{"formula": "La4Tl3", "sg": "R-3", "xc": "PET-MAD-S 1.6 (machine-learned potential)", "remark": "without LO-TO splitting", "highest-frequency Γ mode without LO–TO splitting [cm^-1]": 107}